Calculated properties

r²SCAN on HSE06 geometries gives a Zn-for-Si substitution in sinoite (Si2N2O) (charge -1, spin 1/2, about C1 symmetry, nucleus: O with 2 Si at 1.62 to 1.63 Å, 2.66 Å from the atom with the most spin) a quadrupole coupling eQVzz/h of ¹⁷O of -4.90 MHz and a net spin on the atom (in its Voronoi cell) of 0.018 electrons.
r²SCAN on HSE06 geometries gives a Fe-for-Si substitution in quartz (SiO2) [P3221, No. 154] (charge 0, spin 2, about C2 symmetry, nucleus: O with 1 Si at 1.62 Å and 1 Fe at 1.74 Å, 1.74 Å from the atom with the most spin, mean of 2 alike) a quadrupole coupling eQVzz/h of ¹⁷O of -4.39 MHz and a net spin on the atom (in its Voronoi cell) of 0.140 electrons.
r²SCAN on HSE06 geometries predicts that a N-for-O substitution adjacent to a F-for-O substitution in monoclinic HfO2 (charge +1, spin 1/2, on the O site with 3 Hf at a mean 2.08 Å and the O site with 3 Hf at a mean 2.08 Å, about C1 symmetry, nucleus: O with 3 Hf at 2.04 to 2.14 Å, 2.87 Å from the atom with the most spin) (remark: this charge is never the stable one) has a quadrupole coupling eQVzz/h of ¹⁷O of -0.66 MHz and a net spin on the atom (in its Voronoi cell) of 0.032 electrons.
PBEsol on HSE06 geometries predicts that a Sb-for-Al substitution in α-Al2O3 [R-3c, No. 167] (charge +1, spin 1/2, about C3 symmetry, nucleus: O with 4 Al at 1.84 to 2.00 Å, 4.2 Å from the atom with the most spin, mean of 3 alike) (remark: this charge is never the stable one; the sign means little, as η is near 1) has a quadrupole coupling eQVzz/h of ¹⁷O of 1.98 MHz.
r²SCAN on HSE06 geometries predicts that a Zn vacancy adjacent to an Al-for-Ga substitution in Ga1 In1 O4 Zn1 [P2/m, No. 10] (Ga and Zn ordered in rows, charge -1, spin 1/2, about C1 symmetry, nucleus: O with 2 Ga at 1.87 to 2.15 Å and 2 Zn at 2.00 to 2.03 Å, 2.54 Å from the atom with the most spin) (remark: this charge is never the stable one) has a quadrupole coupling eQVzz/h of ¹⁷O of -2.60 MHz and a net spin on the atom (in its Voronoi cell) of 0.080 electrons.
r²SCAN on HSE06 geometries gives Ga on Hf's site in HfZrO4 [Pc] (polar orthorhombic phase, Hf and Zr in alternate (001) planes, charge -2, spin 1/2, about C1 symmetry, nucleus: O with 2 Zr at 2.11 to 2.17 Å, 1 Hf at 2.18 Å and 1 Ga at 2.28 Å, 2.28 Å from the atom with the most spin) (remark: this charge is never the stable one) a quadrupole coupling eQVzz/h of ¹⁷O of 0.78 MHz and a net spin on the atom (in its Voronoi cell) of 0.055 electrons.
r²SCAN on HSE06 geometries predicts that a P-for-Si substitution adjacent to an O-for-N substitution in β-Si3N4 (charge -1, spin 1/2, on the N site with 3 Si at a mean 1.73 Å, about C1 symmetry, nucleus: O with 2 Si at 1.63 Å, part of the defect, 3.57 Å from the atom with the most spin) (remark: this charge is never the stable one) has a quadrupole coupling eQVzz/h of ¹⁷O of -5.54 MHz and a net spin on the atom (in its Voronoi cell) of 0.001 electrons.
r²SCAN on HSE06 geometries predicts that an O-for-C substitution adjacent to an O-for-C substitution in 4H-SiC [P63mc, No. 186] (4H polytype, charge +1, spin 1/2, on the hexagonal site of C and the hexagonal site of C, about C1 symmetry, nucleus: O with 2 Si at 1.68 to 1.71 Å, part of the defect, 2.32 Å from the atom with the most spin) (remark: this charge is never the stable one; the sign means little, as η is near 1) has a quadrupole coupling eQVzz/h of ¹⁷O of 4.72 MHz.
r²SCAN on HSE06 geometries gives a vacancy of O next to a vacancy of O in cubic Y2O3 [Ia-3] (charge -1, spin 1/2, about C2 symmetry, nucleus: O with 4 Y at 2.22 to 2.30 Å, 4.54 Å from the atom with the most spin, mean of 2 alike) a quadrupole coupling eQVzz/h of ¹⁷O of -1.06 MHz and a net spin on the atom (in its Voronoi cell) of 0.032 electrons.
HSE predicts that an interstitial H atom adjacent to an interstitial H atom in Hf1 O4 Si1 [I41/amd, No. 141] (charge -1, spin 1/2, about C2 symmetry, nucleus: O with 1 Si at 1.64 Å and 2 Hf at 2.12 to 2.31 Å, 1.98 Å from the atom with the most spin, mean of 2 alike) (remark: this charge is never the stable one; the sign means little, as η is near 1) has a quadrupole coupling eQVzz/h of ¹⁷O of -2.87 MHz and a field-gradient asymmetry η of 0.92.
r²SCAN on HSE06 geometries gives interstitial O adjacent to a Si-for-Ga substitution in beta-Ga2O3 [C2/m, No. 12] (charge 0, spin 1/2, on the Ga site with 4 O at a mean 1.84 Å, about C1 symmetry, nucleus: O with 1 Si at 1.70 Å, part of the defect and with the most spin) (remark: this charge is never the stable one) a quadrupole coupling eQVzz/h of ¹⁷O of -8.36 MHz and a net spin on the atom (in its Voronoi cell) of 0.627 electrons.
r²SCAN on HSE06 geometries gives a Mg vacancy in periclase (MgO) (charge +2, spin 2, about D4h symmetry, nucleus: O with 6 Mg at 2.06 to 2.14 Å, 2.95 Å from the atom with the most spin, mean of 8 alike) (remark: HSE06, which gave the structure, may spread the hole too far) a quadrupole coupling eQVzz/h of ¹⁷O of -0.71 MHz and a net spin on the atom (in its Voronoi cell) of 0.037 electrons.